Computed values

At the r²SCAN+rVV10 level, Th5N6H2 (space group R-3m) shows a density of 9.98 g/cm³, an energy above competing phases of 19 meV/atom and a cohesive energy of 6.71 eV/atom.
According to our DFT code (PBEsol), Ru: the Ru(0001) surface with 1 C and 3 O added, structure 74fc9d has an energy from the start of 0.00 eV.
When SrCu2O2 (I41/amd) is measured, the density is 5.54 g/cm³ (single crystal, X-ray density, X-ray diffraction). At the r²SCAN+rVV10 level, SrCu2O2 (space group I41/amd, No. 141) (nonmagnetic calculation) shows a density of 5.71 g/cm³ and a cohesive energy of 4.73 eV/atom.
At the VASP (LDA) level, thallium ejected from its site in the AlAs lattice shows a displacement threshold of 11.8 eV and a barrier against return of 0.199 eV.
According to DFT (r2SCAN), C14 ZrAl2 (space group P63/mmc, No. 194) has a volume of 18 Å³/atom.
At the DFT (PBEsol) level, Tm2Ni4ZnIn (space group Pmm2, No. 25) shows an energy of formation of -0.5 eV/atom.
At the r²SCAN+rVV10 level, the (110) surface of LiRu2Al3 (space group Cmmm) shows a surface energy of 1.7 J/m2.
According to r²SCAN+rVV10, the Au2InGa2Pb(01-18) surface (space group R3m, No. 160) has a surface energy of 0.7 J/m2.
At the DFT (r2SCAN) level, AcOBr (space group P4/nmm, No. 129) shows an energy of formation of -3.3 eV/atom.
At the DFT (r2SCAN) level, BaPb3ZnF10 (space group Cm, No. 8) shows a volume of 16 Å³/atom.
According to DD-r²SCANH with spin-orbit coupling, Ba2SiSe4 (space group P21/m, No. 11) has a theoretical band gap of 3.8 eV.
According to HSE (33% exact exchange) defect energies in mass action, (Li, Al)-codoped ZnTe (10^20.65 and 10^20.6 cm⁻³, respectively) grown at 1000 °C with anion share 1 under a hydrogen partial pressure of 10^−1 bar and post-annealed at 500 °C has a log10 of the holes per cm³ of 19.10.